First-principles data

We ran DFT (r2SCAN) on ScNaTe2 (P-421m) (on the lattice of ScAgTe2) (remark: without LO-TO splitting) and found that its highest-frequency Γ mode without LO–TO splitting is 276 cm⁻¹. When Na2VI3F (Immm) is calculated with DFT-PBEsol (remark: without LO-TO splitting), the highest-frequency Γ mode without LO–TO splitting is 422 cm⁻¹. When Sc2SbBi (P63/mmc) is calculated with DFT (r2SCAN) (remark: without LO-TO splitting), the highest-frequency Γ mode without LO–TO splitting is 252 cm⁻¹. When Ag2ZnSiSTe3 (Cm) (on the lattice of Ag2CdSiSTe3) is calculated with DFT-PBEsol (remark: without LO-TO splitting), the highest-frequency Γ mode without LO–TO splitting is 406 cm⁻¹. We ran hybrid DFT (HSE06) on CoNi2Ge3 (P4/mmm) (remark: without LO-TO splitting) and found that its highest-frequency Γ mode without LO–TO splitting is 216 cm⁻¹. When MnRe3Ga4Si4 (I4mm) is calculated with GAM (remark: without LO-TO splitting), the highest-frequency Γ mode without LO–TO splitting is 497 cm⁻¹. We ran rVV10 on TiW3S5Te3 (P3m1) (remark: without LO-TO splitting) and found that its highest-frequency Γ mode without LO–TO splitting is 396 cm⁻¹. When ZrTiZn (P4/mmm) is calculated with hybrid DFT (HSE06) (remark: without LO-TO splitting), the highest-frequency Γ mode without LO–TO splitting is 259 cm⁻¹. When SrBe2N2 (I4/mcm) is calculated with DFT (r2SCAN) (remark: without LO-TO splitting), the highest-frequency Γ mode without LO–TO splitting is 1032 cm⁻¹. We ran PET-OMat-S (machine-learned potential) on InTiAl2Sb4 (I-4) (remark: without LO-TO splitting) and found that its highest-frequency Γ mode without LO–TO splitting is 291 cm⁻¹. We ran DFT-PBEsol on RbIn2TlSe4 (P-6m2) (+1% biaxial strain in the (10-10) plane) (remark: without LO-TO splitting) and found that its highest-frequency Γ mode without LO–TO splitting is 200 cm⁻¹. We ran DFT-PBEsol on Ag5Pt (Pmmm) (remark: without LO-TO splitting) and found that its highest-frequency Γ mode without LO–TO splitting is 183 cm⁻¹. We ran DFT (LDA) on LuHBrI (P63mc) (remark: without LO-TO splitting) and found that its highest-frequency Γ mode without LO–TO splitting is 1109 cm⁻¹. When Cd2Fe3Si (R-3m) (+2.4% biaxial strain in the (0001) plane) is calculated with DFT (r2SCAN) (remark: without LO-TO splitting), the highest-frequency Γ mode without LO–TO splitting is 408 cm⁻¹. We ran DFT-PBEsol on Mg2ScPd3 (P4/mmm) (remark: without LO-TO splitting) and found that its highest-frequency Γ mode without LO–TO splitting is 301 cm⁻¹. We ran DFT-PBEsol on HfPt2Ga (P63/mmc) (remark: without LO-TO splitting) and found that its highest-frequency Γ mode without LO–TO splitting is 227 cm⁻¹. We ran SevenNet-l3i5 (machine-learned potential) on VFeCoGe (F-43m) (remark: without LO-TO splitting) and found that its highest-frequency Γ mode without LO–TO splitting is 202 cm⁻¹. When Pd5Ge7 (I4mm) is calculated with DFT-PBEsol (remark: without LO-TO splitting), the highest-frequency Γ mode without LO–TO splitting is 261 cm⁻¹. We ran DFT (r2SCAN) on TaWMoAs3 (R3) (on the lattice of TaWMoP3) (remark: without LO-TO splitting) and found that its highest-frequency Γ mode without LO–TO splitting is 340 cm⁻¹. We ran hybrid DFT (HSE06) on Ru3Ga (Fm-3m) (on the lattice of Fe3Ga) (remark: without LO-TO splitting) and found that its highest-frequency Γ mode without LO–TO splitting is 255 cm⁻¹. When Li2BaSrP2 (P-3m1) is calculated with N12 (remark: without LO-TO splitting), the highest-frequency Γ mode without LO–TO splitting is 398 cm⁻¹. We ran hybrid DFT (HSE06) on ScCo2Pb (Fm-3m) (remark: doubtful; without LO-TO splitting) and found that its highest-frequency Γ mode without LO–TO splitting is 239 cm⁻¹. We ran LDA+SOC on Cs2MgPbSe4 (I-42m) (on the lattice of Cs2MgPbTe4) (remark: without LO-TO splitting) and found that its highest-frequency Γ mode without LO–TO splitting is 243 cm⁻¹. When half-Heusler MgPtSb (F-43m) (+0.5% biaxial strain in the (110) plane) is calculated with DFT-PBEsol (remark: without LO-TO splitting), the highest-frequency Γ mode without LO–TO splitting is 240 cm⁻¹. When BaCa3Ge8 (R32) (on the lattice of BaCa3Si8) is calculated with DFT (r2SCAN) (remark: without LO-TO splitting), the highest-frequency Γ mode without LO–TO splitting is 292 cm⁻¹. When Ta2NbSiC4 (P3m1) is calculated with DFT-PBEsol (remark: without LO-TO splitting), the highest-frequency Γ mode without LO–TO splitting is 717 cm⁻¹. We ran PBE0 on Ag2BiGaSe4 (I-4) (on the lattice of Ag2InGaSe4) (remark: without LO-TO splitting) and found that its highest-frequency Γ mode without LO–TO splitting is 253 cm⁻¹. When Hf2ZrTa3Fe6 (Cmmm) is calculated with DFT-PBEsol (remark: without LO-TO splitting), the highest-frequency Γ mode without LO–TO splitting is 239 cm⁻¹. When BaSrNb2O6 (Fm-3m) (at 7.5 GPa) is calculated with DFT (r2SCAN) (remark: without LO-TO splitting), the highest-frequency Γ mode without LO–TO splitting is 773 cm⁻¹. When NaBaLaBr6 (P3) is calculated with MACE-MPA-0 (machine-learned potential) (remark: without LO-TO splitting), the highest-frequency Γ mode without LO–TO splitting is 139 cm⁻¹. We ran CHGNet 0.3.0 (machine-learned potential) on AlBNP (Pmm2) (-2% biaxial strain in the (010) plane) (remark: doubtful: it relaxed to a cell whose proportions differ from the given one's by over 8%; without LO-TO splitting) and found that its highest-frequency Γ mode without LO–TO splitting is 648 cm⁻¹. We ran DFT-PBEsol on Cu2CdSiO4 (C2/m) (remark: without LO-TO splitting) and found that its highest-frequency Γ mode without LO–TO splitting is 753 cm⁻¹.